Simulation summary

r2SCAN predicts that ruthenium metal [P6_3/mmc] has a lowest q = 0 optical phonon frequency ν_opt (minus sign if imaginary) of 107.0 cm-1. PET-OMAD-S+D3(BJ) (machine-learned potential) predicts that MgScSe2I [I-4m2] (pressurized to 1.5 GPa) has a V/N of 27 Å^3/atom.